1. Al$_3$N$_4$Ti(100) surface in I4/mmm, tetragonal, 6.2 Å film: DFT-r2SCAN surface energy 1.52 J/m2
2. HfTaCN in R-3m: HISS density of states within about 0.2 eV of the Fermi level 0.231 states/eV per atom
3. LiSrAs in Pnma, (010) surface, 11.2 Å film: PBEsol+D3 (remark: doubtful: it includes the strain energy of another functional's geometry) surface energy 1.04 J/m2
4. Rb$_2$S$_4$ScY(11$\bar{2}$0) surface in P$\bar{3}$m1, trigonal, 7.8 Å film: DFT (LDA) (remark: doubtful: it includes the strain energy of another functional's geometry) surface energy 0.67 J/m2
5. half-Heusler RhSbTi, Sc$_{Ti}$ defect, 1 in 8: TASK (remark: doubtful) net spin moment of the cell 0.410 μB, largest spin moment on one atom 0.064 μB
6. AsP, Ge$_{As}$ defect in a sheet, 12.5% Ge: DFT-r2SCAN net spin moment of the cell 1 μB, largest spin moment on one atom 0.202 μB
7. Fe$_2$GeLa$_2$Si in P4mm, tetragonal, Fe$_{i}^{×}$ defect, 24-atom cell: DFT-PBEsol density of states within about 0.4 eV of the Fermi level 0.918 states/eV per atom
8. L12 Pt$_3$Sn, Ga$_{Sn}$ defect, 1 in 8: DFT-HSE06 density of states within about 0.4 eV of the Fermi level 0.280 states/eV per atom
9. CuAlSeTe in Cc: r2SCAN+rVV10 (remark: doubtful: it includes the strain energy of another functional's geometry) energy of formation -0.55 eV/atom
10. Co2NiAl in I-4m2, (100) surface, 5.4 Å film: DFT (LDA) surface energy 2.80 J/m2
11. C$_3$N$_6$Sc$_2$ in C2/m, monoclinic, V$_{Sc}^{×}$ defect, 33-atom cell: DFT-PBEsol net spin moment of the cell 2.946 μB, largest spin moment on one atom 0.163 μB
12. AgHf$_3$Mn$_2$ in P4/mmm, tetragonal, Au$_{Ag}$ defect, 1 in 4: SCAN (remark: doubtful: it includes the strain energy of another functional's geometry) substitution energy -1.30 eV